[r2SCAN+rVV10] a free-standing (100) film of 6 cation layers cut from polar orthorhombic (Pca21) ZrO2, polar axis c, 1×2 cell, bare, doped with 1 La for Zr and 1 F for O per 51 Å² cell, dopants in the middle layers (remark: not checked against measurements): distance between the closest pair of La and F atoms = 2.31 Å, bond-vector change averaged over bonds far from the dopants = 0.04 Å